{"compound": "tetragonal PdBi4", "space_group": "P4/nbm", "method": "r2SCAN+rVV10", "remark": "metallic, and in good metals electrons carry most of the heat", "Pugh ratio (K/G)": 4.81, "longitudinal speed of sound [km/s]": 2.70, "transverse sound velocity [km/s]": 1.09, "average acoustic velocity [km/s]": 1.24, "T_Debye [K]": 121, "κ_L,min [W/(m·K)]": 0.30}
{"compound": "Sr2GeS8O28", "space_group": "P21/c", "method": "r2SCAN", "C44 [GPa]": 18.6, "C55 [GPa]": 15.3, "C66 [GPa]": 13.3, "C15 [GPa]": -4.1, "C25 [GPa]": -3.4, "C35 [GPa]": -3.4}
{"compound": "Mn6O5F7", "space_group": "C2", "method": "HSE06", "theoretical E_g (direct) [eV]": 0.74}
{"compound": "trigonal RbTlRhCl6", "space_group": "P312", "method": "r2SCAN+rVV10", "total magnetic moment per atom [Bohr magnetons per atom]": 0.00}